DFT results

DFT (PBEsol) predicts that HfGeSe4 [I41/a] (+2.4% uniaxial strain along [100]) has a frequency of the lowest Γ-point optical mode (negative values denote imaginary frequencies) of 48.88 cm^-1.
DFT (PBEsol) predicts that BaPtInSn$_{2}$ [Imm2, no. 44] has a frequency of the lowest Γ-point optical mode (negative values denote imaginary frequencies) of 48.45 cm^-1, an electron-phonon interaction constant lambda of 0.437 and an average distance an electron travels between collisions at room temperature of 7.644 nm.
HISS predicts that Zr$_{4}$PdZn [P4/mmm, no. 123] has an electronic density of states near the Fermi level (within about 0.2 eV) of 0.494 states/eV per atom.
PET-OMat-S (machine-learned potential) gives Mo2InSn3 [Fmm2] a Voigt–Reuss–Hill shear modulus of 59.72 GPa, a Hill-averaged Young's modulus of 150.5 GPa, a VRH Poisson's ratio of 0.260, a v$_{L}$ (polycrystal) of 4.609 km s⁻¹, a transverse sound velocity v$_{t}$ of the polycrystalline aggregate of 2.624 km s⁻¹ and a Debye temperature (elastic) of 314.0 K.
r2SCAN meta-GGA predicts that Fr$_{2}$TlInBr$_{6}$ [Fm-3m, no. 225] has an average ε$_{∞}$ of 3.670, an orientationally averaged refractive index in the long-wavelength limit of 1.916 and an extraordinary minus ordinary refractive index of 0.000.
HSE06+D3(BJ) gives AgC₂F₆O₆SSe [No. 1] an atomic volume of 14.6 A^3/atom.
HSE06 hybrid DFT predicts that Pb$_{2}$Cd$_{2}$S$_{3}$Te [Pm, no. 6] has an electron effective mass m* of 0.31 m_e.
BLYP gives La3SnN [Imm2] (remark: doubtful: it relaxed to a cell whose proportions differ from the given one's by over 8%) an atomic volume of 30.7 A^3/atom.
HISS predicts that Ta$_{2}$Ru$_{2}$CN [Pm, no. 6] has an atomic volume of 12.3 A^3/atom.
r2SCAN meta-GGA predicts that ZnZr$_{2}$N [R3m, no. 160] (lattice parameters set to MgZr$_{2}$N values) has an electronic density of states near the Fermi level (within about 0.2 eV) of 0.578 states/eV per atom, an average Fermi velocity of 3.596 10⁵ m/s, a free-carrier plasma energy averaged over all directions of 3.764 eV, an unscreened plasma energy in the basal plane of 4.027 eV, a ħω_p,c of 3.175 eV and a bulk resistivity × MFP, directional mean of 14.39 10⁻¹⁶ Ω m².
DFT (PBEsol) predicts that NbRu$_{5}$Al$_{4}$ [P4/mmm, no. 123] has an elastic stiffness constant C$_{33}$ of 367.4 GPa, an elastic stiffness constant C$_{44}$ of 114.5 GPa, a VRH Poisson's ratio of 0.284, a v$_{L}$ (polycrystal) of 6.613 km s⁻¹, a transverse sound velocity v$_{t}$ of the polycrystalline aggregate of 3.633 km s⁻¹ and a Debye temperature (elastic) of 503.7 K.
r2SCAN+SOC predicts that Cu2ZnGeTe4 [I-42m] (remark: doubtful: it includes the strain energy of another functional's geometry) has a formation energy from the elements of -0.22 eV/atom.